Computed values

Formula, Symmetry, System, Functional, Remark, Result
wurtzite ZnO(10-10) bearing 11.9 F per nm² after fluorination, -, "Cl atom (in BCl2; bonded to B; one of 2 alike) of reacted BCl3 (split into BCl2 (on O) and Cl (on Zn)), adsorbate coverage of 0.75 per nm²", r²SCAN on r²SCAN+rVV10 geometries, "the surface is metastable, as it has a lower form; other products may be lower", "Bader charge on Cl in the ground state -0.68 e; final-state Bader charge of Cl, including the core-hole charge 0.05 e; Bader electrons gained by the adsorbate upon core-hole creation (overestimates the charge transfer) 0.19; CLS_max − CLS_min for Cl 2p3/2 over like atoms (initial state) 0.13 eV"
tetragonal TiAlN2 (titanium aluminum nitride), "I4_1/amd, #141", "interstitial chlorine atom, metastable kick-out configuration, Cl on an N site with that N pushed out, coordinated by 3 Al, 3 Ti and 5 N, N relaxed off-lattice, 0.24 Å from nearest ideal N site", r2SCAN, -, Bader charge on Cl -0.97 e; QTAIM atomic basin volume of Cl 14.8 Å^3